An In atom (bonded to 6 O; 3.88 Å from the defect) at an O vacancy holding one H (charge +1; as H on metal; the missing O was bonded to 2 In and 2 Ga; nearest metals Ga at 1.8 Å, In at 2.1 Å, Ga at 2.3 Å, In at 2.5 Å and In at 3.6 Å) in a-InGaZnO4 obtained at a quenching rate of 270 K ps⁻¹ was studied in DFT-r2SCAN (remark: such values missed their lab check, which had only other elements; a learned potential made the glass), where its ¹¹⁵In C_Q equals 228 MHz and its asymmetry parameter of the nuclear quadrupole interaction equals 0.60.